First-principles data

Calculations on LiLu2FeO6 in R-3 (parallel magnetic moments) with r2SCANh yield a maximum atom-resolved spin moment of 2.557 μB.